Computed values

We ran GGA-PBEsol on the (110) surface of Ca4Mg (I4/m) (13.6 Å film) and found that its surface energy is 0.55 J/m².

We ran GGA-PBEsol on ScY2Zn (P4mm, tetragonal) and found that its elastic Debye temperature is 282.8 K.

We ran MACE-MPA-0+D3(BJ) (machine-learned potential) on Li2SeI6 (R-3) (remark: without LO-TO splitting) and found that its highest zone-center phonon is 241 cm⁻¹.

We ran r²SCAN on a (11-20) slab of BaF6V (R-3m, rhombohedral) (3.7 Å slab) and found that its magnetic moment is 0.12 μB per atom.

We ran HSE06 on Pb replacing Ge (site 2 of 2) in AuGe3Sr2 (Fmmm, orthorhombic) (sublattice concentration 1/12) and found that its substitution energy is 0.78 eV.

We ran LDA on a neutral Zr vacancy in Zr2S (P63/mmc) (24-atom cell) and found that its density of states within about 0.4 eV of the Fermi level is 0.749 states/eV per atom.

We ran LDA on Mg2GaHg5Te8 (P1) (close pair) and found that its largest spin moment on one atom is 0.000 μB.

We ran r2SCAN+SOC on a neutral vacancy on the Y sublattice (site 2 of 3) in Se5TeY5 (P-1, triclinic) (33-atom simulation cell, with respect to the elemental phases) (remark: doubtful: it includes the strain energy of another functional's geometry) and found that its formation energy is 1.48 eV.